First-principles data

Q: What does DFT (r2SCAN) give for SnMgCu2Te4 in #121?
A: The shear modulus is 20 GPa and the modulus of elasticity is 52 GPa.

Q: What does RPBE give for the (101) facet of NiDyGe in #62?
A: The Ead of C using RPBE is 2.54 eV.

Q: What does DFT (r2SCAN) give for CdSe2O5 in #15?
A: The ρ is 4.79 g/cm³, the formation energy with respect to competing phases is -11 meV atom⁻¹ and the cohesive energy Ec is 3.52 eV per atom.

Task: estimate the DFT (r2SCAN) result for Co4Zn in I4/m.
Answer: formation enthalpy 0.04 eV per atom

Q: What does hybrid DFT (HSE06) give for tellurium(IV) fluoride in #19?
A: The calculated smallest valence-to-conduction band separation at the same k-point is 5.88 eV and the calculated Eg^SOC is 5.71 eV.

Task: estimate the DFT (r2SCAN) result for NbTiN2 in #123.
Answer: elongation ratio of the Wulff shape 1.1, flatness of the Wulff construction 1, relative area of the most exposed facet family in the Wulff construction 69 %, ⟨γ⟩_Wulff 1.351 J m-2, energy of formation for a particle 5 nanometres in size -1.394 eV per atom and Wadell sphericity of the Wulff polyhedron 0.81

Q: What does HSEsol give for Sc16MgGe7Se32 in #215?
A: The ρ is 4.48 g/cm³ and the formation energy with respect to competing phases is 83 meV atom⁻¹.

Q: What does DFT (r2SCAN) give for InNiCe in #189 (remark: the magnetic order is undecided)?
A: The maximum local moment m_max is 0.81 Bohr magnetons, the saturation magnetization is 0.12 T, the modulus of the electron spin polarization P(EF) is 50 % and the min(E_non-FM) − EFM is 0.0 meV per magnetic atom.

Q: What does r2SCAN+U give for BeHg15Cu32O64 in #82?
A: The ρ is 8.25 g/cm³ and the formation energy with respect to competing phases is 98 meV atom⁻¹.

Q: What does the study of a defect (r2SCAN, against HSE06's band edges) give for interstitial Li in Zn2SiO4 in Pbca?
A: The defect formation energy at mid-gap under the most favorable growth conditions is -0.21 eV and the formation energy of the interstitial with the Fermi level at midgap, referenced to the pure element is -2.37 eV.

Q: What does DFT (r2SCAN) give for the (211) facet of antiperovskite InTi3C in #221?
A: The surface energy is 2.49 J m-2.

Task: estimate the r2SCAN+D4 result for arsenic(III) selenide in #166.
Answer: elongation ratio of the Wulff shape 1, flatness of the Wulff construction 1.57, relative area of the most exposed facet family in the Wulff construction 38 %, ⟨γ⟩_Wulff 0.21 J m-2, energy of formation for a particle 5 nanometres in size -0.054 eV per atom and Wadell sphericity of the Wulff polyhedron 0.90

Task: estimate the r2SCAN+U result for CuAl2O4 in I41/amd.
Answer: incompressibility 206 GPa

Q: What does DFT (r2SCAN) give for the (100) facet of TlHPO3 in #14?
A: The semilocal EA is 1.94 eV and the semilocal ionization energy is 5.70 eV.

Q: What does r2SCAN+U give for W8GaLu7O32 in #5 (remark: the magnetic order is undecided)?
A: The magnetic moment is 0.08 μB/atom.

Task: estimate the r2SCAN+rVV10 result for the (110) facet of CdAg2SiTe4 in #82.
Answer: surface energy 0.51 J m-2